| crystal | space group | functional | remark | E_f [eV atom⁻¹] | lab value |
|---|---|---|---|---|---|
| PbGeI6 | P312 | LDA | doubtful: it includes the strain energy of another functional's geometry | -0.6 | - |
| Ca2O6SnTi | P4mm, No. 99 | MACE-MPA-0+D3(BJ) (machine-learned potential) | - | -2.8 | - |
| C2HfMo | P4/mmm, No. 123 | PET-MAD-S 1.6 (machine-learned potential) | - | -0.5 | - |
| Hg3SnSe2Te2 | Pmmm | PBE | doubtful: it includes the strain energy of another functional's geometry | -0.2 | - |
| FeTe2Zr6 | P-62m, No. 189 | PBE | - | -0.5 | - |
| CoNiRuSi6 | I4mm, No. 107 | MACE-MPA-0 (machine-learned potential) | - | -0.4 | - |
| MoReS4 | P-6m2 | PBE+D3(BJ) | - | -0.7 | - |
| Lu4S5O | Cm | r2SCAN | doubtful: it includes the strain energy of another functional's geometry | -2.5 | - |
| Pt2Co3Si10 | R-3m | PET-OMat-S (machine-learned potential) | - | -0.4 | - |
| Ga4MgO8Zn | F-43m, No. 216 | PBEsol | doubtful: it includes the strain energy of another functional's geometry | -2.0 | - |
| Sn3S4Se2 | P-3m1 | optB88-vdW | doubtful: it includes the strain energy of another functional's geometry | -0.4 | - |
| MgSe2Zn | P3m1, No. 156 | PBE | - | -1.0 | - |
| AgBiISb | R3m, No. 160 | PBE | doubtful: it includes the strain energy of another functional's geometry | -0.1 | - |
| CoCuTi2 | P2_1/m, No. 11 | rev-vdW-DF2 | doubtful: it includes the strain energy of another functional's geometry | -0.2 | - |
| SnPtS2Se2 | P2/m | PBE+D3(BJ) | - | -0.5 | - |
| cubic perovskite AlO3Y | - | PBEsol | - | -3.3 | AlO3Y (perovskite, Pnma): formation enthalpy -1813.4 kJ/mol (298 K) |